DFT results

According to PBEsol on HSE06 geometries, Co<sub>i</sub> in zinc-blende GaAs (charge +1, spin 1, about Td symmetry, nucleus: As with 4 Ga at 2.47 to 2.49 Å and 1 Co at 2.83 Å, 2.83 Å from the atom with the most spin, mean of 6 alike) (remark: the isotropic part lacks core polarization; in a test radical the isotropic part was over 25% off the all-electron value) has a ⁷⁵As isotropic hfcc of 39.9 MHz and an axial component T of the As-75 hyperfine tensor (A∥ = a<sub>iso</sub> + 2T) of 5.25 MHz.